monoclinic HfO$_2$(010) sandwiched between TiN(001) electrodes with an excess of 3.7 O atoms/nm², Hf atom (bonded to 5 O at 1.94 to 2.14 Å; 2.0 Å from the defect's centre; 3.2 Å into the monoclinic HfO2(010) from the electrode's outer plane) at an O vacancy (2.0 Å into the monoclinic HfO2(010) from the electrode's outer plane) in a stack by LAK ΔSCF on r2SCAN geometries (remark: atoms' shifts narrowly missed their lab check; one small model of the interface; includes a wider rearrangement of the stack; atoms move off their sites; the defect has rebonded away from its first site; a final state screened by an electron from the metal, up to 1 eV under the poorly screened one; the shift's zero is unsure by a few tenths of an eV; the frozen core made Hf's shifts 21% too large in test molecules) -> BE(Hf 4f) − mean BE(Hf 4f in defect-free monoclinic HfO$_2$(010), 3–5.5 Å from the metal) -0.21 eV
amorphous HfO2 on amorphous InGaZnO4, Hf atom (bonded to 6 O at 1.98 to 2.43 Å and 1 F at 2.29 Å; bonded to the added F; 2.2 Å into the amorphous HfO2 from the interface) at an O vacancy with added 2 F (charge 0; 0.8 Å into the amorphous HfO2 from the interface) in a stack by HSE06 ΔSCF (remark: atoms' shifts narrowly missed their lab check; one small model of the interface; includes a wider rearrangement of the stack; atoms move off their sites; the frozen core made Hf's shifts 21% too large in test molecules) -> Hf 4f CLS vs. mean BE inside defect-free a-HfO$_2$ -0.13 eV
In-terminated InP(001)/HfO$_2$ heterostructure, Hf atom (bonded to 7 O at 2.07 to 2.34 Å; 3.8 Å into the amorphous HfO2 from the interface) in a stack by HSE06 ΔSCF (remark: atoms' shifts narrowly missed their lab check; one small model of the interface; the frozen core made Hf's shifts 21% too large in test molecules) -> ΔE$_B$(Hf 4f) referenced to the average line position inside the a-HfO$_2$ layer 0.40 eV
a-HfO$_2$/a-SiO$_2$ stack (model 2), Hf atom (bonded to 6 O at 2.01 to 2.30 Å; 6.1 Å into the amorphous HfO2 from the interface) in a stack by r2SCAN ΔSCF on HSE06 geometries (remark: atoms' shifts narrowly missed their lab check; one small model of the interface; the frozen core made Hf's shifts 21% too large in test molecules) -> ΔE$_B$(Hf 4f) referenced to the average line position inside the a-HfO$_2$ layer 0.14 eV